formula  symmetry  system  functional  zero-frequency IPA refractive index n(0) including spin–orbit interaction  long-wavelength birefringence in the independent-particle approximation with spin-orbit coupling
Tl2MgSnTe4  I-42m, no. 121  gap: HSE06, wavelength: 589, thickness: 500  r²SCAN with spin-orbit coupling, by independent particles and with the shift to HSE06's gap, at long wavelengths  3.35  0.074